According to r²SCAN, Zn3AuCu4 in Pmma, #51 has an electrons per atom (filled shells, Cu 3d) of 9.8, a band centre from the Fermi level (filled shells, Cu 3d) of -3.17 eV, an electrons per atom (filled shells, Au 5d) of 9.8, a band centre from the Fermi level (filled shells, Au 5d) of -5.24 eV, an electrons per atom (filled shells, Zn 3d) of 10 and a band centre from the Fermi level (filled shells, Zn 3d) of -7.75 eV.
At the r²SCAN level, Ta6MnC3S6 in C2/m, #12 shows a states at the Fermi level per eV per atom of its element (Mn 3d) of 0.14, a states at the Fermi level per eV per atom of its element (Ta 5d) of 0.44, a states at the Fermi level per eV per atom of its element (C 2p) of 0.060 and a states at the Fermi level per eV per atom of its element (S 3p) of 0.13.
At the r²SCAN level, Y4Mg5 in I4/mmm shows a formation energy of 0.0 eV/atom.
At the r2SCAN+rVV10 shifted to the HSE06 gap level, LiAgPb2Br6 in R3 shows a refractive index at long wavelengths of 2.12, an electronic permittivity of 4.49, a refractive index at 589 nm of 2.21, a birefringence at long wavelengths of 0.043, a birefringence at 589 nm of 0.052 and a Abbe number of 17.
At the r²SCAN level, Y3ScRh4 in P4/mmm shows a states at the Fermi level of 0.38 per eV per atom.
According to r²SCAN, PtHoGe in Pnma, #62 has a states at the Fermi level of 0.38 per eV per atom.
According to r2SCAN shifted to the HSE06 gap, CaAlF5 in P21/c has a refractive index at long wavelengths of 1.39, an electronic permittivity of 1.92, a refractive index at 589 nm of 1.39, a birefringence at long wavelengths of 0.005, a birefringence at 589 nm of 0.005 and a Abbe number of 120.
According to r2SCAN+rVV10, thallium dilead pentabromide (TlPb2Br5) in I4/mcm, #140 has a field gradient Vzz (Tl) of -0.037 ×10²¹ V/m², a field gradient's asymmetry (Tl) of 0.00, a field gradient Vzz (Pb) of 14.5 ×10²¹ V/m² and a field gradient's asymmetry (Pb) of 0.70.
According to r2SCAN+rVV10, SnFr2BrCl5 in I4mm, #107 has a hole mass (in the ab plane) of 3.4 m_e and a hole mass (along c) of 1.6 m_e.
According to r²SCAN, Ga2IrTi in Cmcm, #63 has a formation energy of -0.6 eV/atom.
According to r2SCAN+rVV10, C4H9FNO3P in P212121 has a mean Bader basin volume (C) of 7.6 Å³, a mean Bader basin volume (H) of 4.7 Å³, a mean Bader basin volume (P) of 3.6 Å³, a mean Bader basin volume (O) of 17.4 Å³, a mean Bader basin volume (N) of 12.4 Å³ and a mean Bader basin volume (F) of 14.6 Å³.
At the r²SCAN level, La2Pt2Sn in P4/mbm shows an absorption of a small sphere in water (400 to 700 nm) of 16 μm²/μm³ and an absorption of a small sphere in water (700 to 1350 nm) of 7.2 μm²/μm³.
At the r²SCAN level, ZnNiCo2C in P4/mmm, #123 shows a volume of 10 Å³/atom.
At the r²SCAN level, Ga3Zn5Sr2 in P-4m2, #115 shows a states at the Fermi level per eV per atom of its element (Sr 4d) of 0.68, a states at the Fermi level per eV per atom of its element (Zn 3d) of 0.010, a states at the Fermi level per eV per atom of its element (Ga 4s) of 0.048 and a states at the Fermi level per eV per atom of its element (Ga 4p) of 0.40.
According to r²SCAN, PdDy2BaO5 in P4/mbm, #127 has a bulk over shear modulus of 2.10, a longitudinal sound speed of 5.32 km/s, a transverse sound speed of 2.87 km/s, a mean sound speed of 3.21 km/s, a Debye temperature of 398 K and a minimum lattice thermal conductivity of 1.1 W/(m K).
According to r2SCAN+rVV10, AgPuI4 in P2/m has an electron density of states mass of 20 m_e, an effective density of conduction states at 300 K of 2.3e+21 per cm³, a distance to the next conduction band of its spin of 0.15 eV, a hole mass of 1.2 m_e, a hole mass within layers of 0.93 m_e and a hole density of states mass of 1.4 m_e.
According to r²SCAN, CaMgGa2Al2 in P-3m1 has an interband ε2 (0.5 eV) of 49, an interband ε2 (0.75 eV) of 17, an interband ε2 (1 eV) of 21, an interband ε2 (1.25 eV) of 23, an interband ε2 (1.5 eV) of 29 and an interband ε2 (2 eV) of 26.
According to r2SCAN+U, V3K5F14 in Cccm, #66 has a bulk modulus of 35 GPa.
According to r²SCAN, CuPd8Si2 in C2/m, #12 has a volume of 14 Å³/atom.
According to r²SCAN, IrTi6P2 in P-62m, #189 has a nearest neighbours (Ti–Ir) of 2.49 Å and a nearest neighbours (Ti–P) of 2.56 Å.
At the r2SCAN + spin-orbit coupling level, SnCdCs2Cl6 in Fm-3m, #225 shows a valence spin splitting of 0.00 meV, a valence spin splitting coefficient α of 0.00 eV Å, a conduction spin splitting of 0.00 meV and a conduction spin splitting coefficient α of 0.00 eV Å.
At the r2SCAN+U level, Ce2RbBr8 in P-1, #2 shows a mean Bader basin volume (Rb) of 30.9 Å³, a mean Bader basin volume (Ce) of 19.5 Å³ and a mean Bader basin volume (Br) of 40.1 Å³.
According to r2SCAN+U, Ba4Mn3O10B in Amm2, #38 has a hole mass (along b) of 2.4 m_e, a hole mass (along c) of 7.8 m_e and a hole mass (along a) of 14 m_e.
According to r²SCAN, U2SbN2 in I4/mmm, #139 has a mean Bader basin volume (U) of 18.7 Å³, a mean Bader basin volume (Sb) of 33.4 Å³ and a mean Bader basin volume (N) of 11.7 Å³.
At the r²SCAN level, AuV3N in Cmmm, #65 shows a largest spin moment within a sphere of 1.08 μB.
At the r²SCAN level, BaPoTeO6 in P312 shows a formation energy of -1.6 eV/atom.
At the r²SCAN level, CaLaCu2 in P21/m shows a formation energy of -0.1 eV/atom.
At the r²SCAN level, Fr(O2)4 in Immm shows an electron density of states mass of 3.6 m_e, an effective density of conduction states at 300 K of 1.7e+20 per cm³, a distance to the next conduction band of its spin of 0.18 eV, a distance to the conduction bottom of the other spin of 0.15 eV, a hole mass of 20 m_e and a hole density of states mass of 7.8 m_e.
At the r²SCAN level, alpha-ThSi2-type americium disilicide shows a unscreened plasma energy of free electrons of 2.29 eV, a least unscreened plasma energy over polarisations of 1.95 eV, a lowest plasmon of 15.72 eV, a sunlight absorbed by an opaque piece of 44 %, a daylight through a 10 nm film of 22 % and a width of hyperbolic range of 0.00 eV.
According to r²SCAN, Nb4GeB2As in P-6m2 has a unscreened plasma energy of free electrons of 3.63 eV, a least unscreened plasma energy over polarisations of 2.75 eV, a lowest plasmon of 20.49 eV, a sunlight absorbed by an opaque piece of 48 %, a daylight through a 10 nm film of 26 % and a width of hyperbolic range of 0.00 eV.
According to r²SCAN, Mo2ScY in P4mm, #99 has a volume of 21 Å³/atom.
According to r²SCAN, Ag3RhCl6 in P21/c has a field gradient Vzz (Rh) of -0.31 ×10²¹ V/m² and a field gradient's asymmetry (Rh) of 0.62.